Calculated properties

Crystal	Symmetry	Functional	Result
C₃₀H₄₄N₂O₄	P1̄	r2SCAN+rVV10	nearest neighbours (H–O) 1.01 Å; nearest neighbours (C–H) 1.08 Å; nearest neighbours (C–N) 1.30 Å; nearest neighbours (C–O) 1.34 Å; nearest neighbours (C–C) 1.38 Å
CsIn₅S₈	C2/m	r2SCAN shifted to the HSE06 gap	calculated onset above band gap 0.35 eV; onset of direct absorption at 10 per μm 2.94 eV; direct absorption at 589 nm 0.00 per μm; efficiency of an ideal solar cell 0.5 μm thick by direct absorption 8.5 %